DFT results

Formula	Symmetry	Method	Result	experiment
ideal beta-cristobalite germanium(IV) oxide	-	G0W0+BSE	E$_{b}$ (lowest direct exciton) 1.103 eV; n$_{BSE}$(589 nm) 1.518	GeO2 (quartz, P3121): refractive index = 1.735
NKN (KNaNb$_{2}$O$_{6}$)	Pm, No. 6	PBEsol	V/N 12.6 Å^3/atom	-